| formula | symmetry | system | method | remark | result |
|---|---|---|---|---|---|
| Ta at a (20-21)[1-210] STGB in hcp Ru | - | taking the place of ruthenium atoms, 4.18 solute atoms per square nanometre | DFT (r2SCAN) | - | shortest Ta–Ta interatomic distance 2.70 Å; nearest-neighbour Ta–Ru spacing (minimum) 2.72 Å; Bader charge on the tantalum solute 1.13 e; additional expansion perpendicular to the boundary plane vs. the clean boundary 0.09 Å |
| reaction Ir(cod)(Cp)* + H* → Ir(cod)* + CpH* on Ir(111) | - | cod: 1,5-cyclooctadiene | harmonic transition-state theory on rev-vdW-DF2 | this method missed its lab check on barriers; the path may rise further; only an estimate, as no saddle converged | log10(kf/s⁻¹) at 200 °C, per site at unit coverages -0.7; log10(kf/s⁻¹) at 300 °C, per site at unit coverages 1.6; log10(kf/s⁻¹) at 400 °C, per site at unit coverages 3.3; log10 kb (s⁻¹ per site, unit coverages) at 300 °C -18.6 |
| scandium trialuminide | Pm-3m | suspended (100)-oriented film, 3.06 nm in thickness,, 15-atomic-layer slab, Al termination on both surfaces, 300 K, current ∥ [010] | DFT (r2SCAN) | not checked against measurements | ballistic conductance per unit width G/W 20.8 G₀/nm; area-normalized ballistic conductance 0.525 ×10¹⁵ S/m²; per-area ballistic conductance ratio (G/A)/(G/A)_bulk 0.904; CRTA conductivity divided by the bulk value at identical τ 0.871 |
| Si:C (Fd-3m, [C] = 9.2×10²⁰ cm⁻³, 1.85% of Si sites) | - | neutral dopants in a periodic supercell, undoped r2SCAN lattice parameters, without SOC | TASK on r²SCAN geometries | not checked against measurements | doping-induced valence band edge shift (aligned at the host cores) 0.004 eV; unfolded weight at the valence band edge Ev 97 %; C character of the VBM 1.4 %; CBM shift upon doping, with host-core alignment -0.017 eV; unfolded spectral weight of the conduction band minimum 87 %; projection of the CBM state onto C 4.4 % |
| amorphous Ga-Zn oxide (Ga:Zn = 5:1) | - | Zn atom (bonded to 5 O; 3.85 Å from the defect) at an O vacancy holding one H (charge +1; as H on metal; the missing O was bonded to 3 Ga; nearest metals Ga at 2.0 Å, Ga at 2.4 Å, Ga at 2.5 Å, Ga at 3.1 Å and Zn at 3.5 Å) | DFT (r2SCAN) | not checked against measurements; a learned potential made the glass; without the cell's charged background, about 0.2 eV higher per unit of positive charge; with the core hole its sign may differ | initial-state Zn 1s core-level binding energy shift relative to the Zn average in the defect-free film -0.09 eV; Zn 1s binding energy shift without final-state effects, relative to the same atom in the absence of the defect -0.02 eV |
| clean Si(001)-2×1 treated in a periodic cell of four dimers | - | reaction Si2H6(g) → SiH3* + SiH3* (dissociative adsorption; the two halves go to facing atoms of two dimer rows) at whichever two nearby dimer atoms give the lowest path (bare Si and bare Si), in-plane supercell area 1.18 nm² | rev-vdW-DF2//r²SCAN+rVV10 | not checked against measurements | adsorption energy before reaction (negative if bound) -0.60 eV; E_rxn at the most stable site found (product vs. separated reactants) -2.37 eV |
| CH3 adsorbed on Al-terminated RuAl(100) precovered with 5.6 CH3 per nm² | - | 1.07 nm² cell | optB88-vdW//rev-vdW-DF2 | the same calculation in rev-vdW-DF2 missed its lab check on clean surfaces; the layer rearranges into a higher form than its reference, and a lower one may exist | adsorption energy E_ads (negative = bound) -2.00 eV; E_ads − E_ads(clean surface), positive if weaker 0.39 eV |
| rutile-structured TiO2 with 2 aluminum substituted for titanium and 1 missing oxygen atom per 8 formula units | - | lowest arrangement found, (101) film at 0% biaxial strain, space group Cm, the ideal rutile cell's axes | r²SCAN+rVV10 | not checked against measurements; undoped rutile TiO2 comes out much too soft; includes local shifts around the defects | average polar shift of Ti in the a direction 0.038 Å; site-averaged Ti polar displacement δb 0.038 Å; avg. Ti polar shift ∥ c 0.042 Å; ionic polarization P_ion (nominal charges) 12.4 μC cm⁻² |